{"compound": "ScMnSi", "space_group": "P4/nmm, no. 129", "system": "(100) surface, d_slab = 3.7 Å", "method": "PBEsol+DMFT", "max. long-lived d moment (PM state) [Bohr magnetons]": 2.154, "largest instantaneous d-shell magnetic moment [Bohr magnetons]": 2.733}
{"compound": "InHBr", "space_group": "C2/m, no. 12", "system": "(001) surface, d_slab = 13.4 Å", "method": "r2SCAN meta-GGA", "electron affinity [eV]": 2.71}
{"compound": "antiferroelectric lead zirconate", "system": "germanium dopant on a lead site (8-fold site), sublattice concentration 1/8", "method": "DFT-LDA", "remark": "doubtful: it includes the strain energy of another functional's geometry", "substitutional energy [eV]": 0.24}
{"compound": "Ta₂Ru₃IrAl₂", "space_group": "P4mm, no. 99", "system": "(110) surface, d_slab = 4.3 Å", "method": "PET-OMAD-S (machine-learned potential)", "γ_surf [J/m^2]": 2.24}
{"compound": "CaLaAsSe", "space_group": "R3m, no. 160", "system": "(11-20) surface, d_slab = 12.8 Å", "method": "HSE06 hybrid DFT", "calculated minimum direct band gap [eV]": 1.433}
{"compound": "Ru₆CoCuAl₈", "space_group": "P4/mmm, no. 123", "system": "neutral ruthenium vacancy (site 4 of 4), 32-atom supercell", "method": "HSE06 hybrid DFT", "remark": "doubtful", "density of states N(E) averaged over approximately EF ± 0.4 eV [states/eV per atom]": 0.300}
{"compound": "AlSnO3", "space_group": "P-31m", "system": "(10-11) surface, 10.8 Å film", "method": "HSE06 hybrid DFT", "γ_surf [J/m^2]": 1.53}
{"compound": "pyrite-type PbO2", "space_group": "Pa-3", "system": "Zn substituting for Pb, 25% Zn", "method": "DFT (PBEsol)", "cell spin magnetic moment [Bohr magnetons]": 2.016, "largest atomic spin magnetic moment [Bohr magnetons]": 0.318}
{"compound": "W₃RuIr₂", "space_group": "P4/mmm, no. 123", "method": "r2SCAN meta-GGA", "mean atomic volume [Å³/atom]": 14.8}
{"compound": "Sn4S3Se3Te2", "space_group": "Pm", "system": "neutral Sn-on-Te antisite (site 2 of 2), 24-atom cell, from the pure elements", "method": "r²SCAN+D3(BJ)", "remark": "doubtful: a reported test of magnetic order or of stability may not show what is said of it", "defect formation enthalpy ΔHf [eV]": 0.47}
{"compound": "ordered In₀.₅Al₀.₅As₀.₅Sb₀.₅", "space_group": "P3m1, no. 156", "system": "neutral indium-on-arsenic antisite defect, 36-atom supercell", "method": "AM05", "remark": "doubtful", "cell spin magnetic moment [Bohr magnetons]": 0.248, "largest atomic spin magnetic moment [Bohr magnetons]": 0.031}
{"compound": "wurtzite BP", "space_group": "P63mc", "system": "Au substituting for B, 1 in 36", "method": "r²SCAN+D3(BJ)-ATM", "substitutional energy [eV]": 4.55}
{"compound": "ordered Sc₀.₅Ga₀.₅N", "space_group": "R-3m, no. 166", "system": "neutral gallium-on-scandium antisite defect, 28-atom supercell", "method": "HSE06 hybrid DFT", "calculated largest eigenvalue gap in the neighborhood of the Fermi level [eV]": 2.958, "calculated E_gap (HOMO-LUMO) [eV]": 2.958}
{"compound": "Ta3Mo5", "space_group": "Im-3m", "method": "DFT (PBEsol)", "ν_VRH": 0.326, "longitudinal acoustic velocity (polycrystalline average) [km s⁻¹]": 5.438, "speed of sound (shear waves, polycrystal) [km s⁻¹]": 2.764, "Debye characteristic temperature from elastic data [K]": 365.6}
{"compound": "Mg4SiGeO8", "space_group": "P3m1", "method": "HSE06 hybrid DFT", "ρ_calc [g/cm3]": 3.603, "mean nearest-neighbor separation [angstrom]": 1.800, "unit-cell parameter a [angstrom]": 5.977, "lattice parameter c [angstrom]": 4.856, "average distance from Si to its 4 nearest neighbors [angstrom]": 1.644, "average distance from Ge to its 4 nearest neighbors [angstrom]": 1.761}
{"compound": "rock-salt scandium monosulfide", "space_group": "Fm-3m, no. 225", "method": "PET-OMat-S (machine-learned potential)", "bulk modulus K [GPa]": 97}
{"compound": "RbNa₂ReO₄", "space_group": "I-4, no. 82", "method": "DFT (PBEsol)", "remark": "doubtful", "electron effective mass [m0]": 3.06}
{"compound": "Ca₃PdIn₃Ge₂", "space_group": "P-62m, no. 189", "method": "optB88-vdW", "density of states N(E) averaged over approximately EF ± 0.2 eV [states/eV per atom]": 0.275}
{"compound": "CaRhSi", "space_group": "P4/nmm, no. 129", "system": "(100) surface, d_slab = 8.2 Å", "method": "mBEEF", "density of states N(E) averaged over approximately EF ± 0.2 eV [states/eV per atom]": 0.461}
{"compound": "CaNiIn2", "system": "(001) film, about 8 Å thick", "method": "vdW-DF3-opt2", "vacuum work function [eV]": 4.07}
{"compound": "SrAuP", "space_group": "Pmmm, no. 47", "method": "DFT-LDA", "remark": "doubtful: it includes the strain energy of another functional's geometry", "E_form [eV per atom]": -0.89}
{"compound": "Sc₃Ru₂Au", "space_group": "P4/mmm, no. 123", "system": "(101) surface, d_slab = 12.3 Å", "method": "HSE06 hybrid DFT", "vacuum work function [eV]": 3.27}
{"compound": "ZrPtZn₂", "space_group": "F-43m, no. 216", "method": "r²SCAN+SOC", "E_form [eV per atom]": -0.65}
{"compound": "ordered Y₂AgIn₀.₅Ga₀.₅", "space_group": "R-3m, no. 166", "system": "(11-20) surface, d_slab = 10.2 Å", "method": "DFT (PBEsol)", "vacuum work function [eV]": 3.61}
{"compound": "Mg3HgZn2S6", "space_group": "Cm", "system": "Au substituting for Mg (site 2 of 3), 1 in 9", "method": "DFT (PBEsol)", "substitutional energy [eV]": 4.08}
{"compound": "PtPd₄", "space_group": "I4/m, no. 87", "method": "HSE12s", "calculated band-gap energy [eV]": 0.00}
{"compound": "NbVO₅", "space_group": "P2₁/m, no. 11", "system": "(010) surface, d_slab = 7.4 Å", "method": "PBEsol+U", "VBM depth below vacuum [eV]": 6.73}
{"compound": "ordered Ga₀.₅Al₁.₅BP₃", "space_group": "C2, no. 5", "system": "silicon dopant on a phosphorus site (next to 2 Al and 2 B), sublattice concentration 1/18", "method": "DFT (PBEsol)", "substitutional energy [eV]": 1.59}
{"compound": "HfPd₃", "system": "(0001)-oriented film, ~12 Å thick, outermost Pd replaced by Pt", "method": "r2SCAN meta-GGA", "density of states N(E) averaged over approximately EF ± 0.2 eV [states/eV per atom]": 0.227}
{"compound": "MoNiB₂", "space_group": "P2₁/m, no. 11", "system": "neutral nickel vacancy, relative to the pure elements, supercell of 32 atoms", "method": "DFT-LDA", "remark": "doubtful: it includes the strain energy of another functional's geometry", "defect formation enthalpy ΔHf [eV]": 2.09}
{"compound": "WMoSSe3", "system": "In substituting for W in a sheet, 1 in 6", "method": "MS0", "remark": "doubtful: it includes the strain energy of another functional's geometry", "substitutional energy [eV]": 4.10}
{"compound": "VNbO₄", "space_group": "P-42₁m, no. 113", "system": "(100) surface, d_slab = 4.7 Å", "method": "vdW-DF", "electron affinity [eV]": 5.15}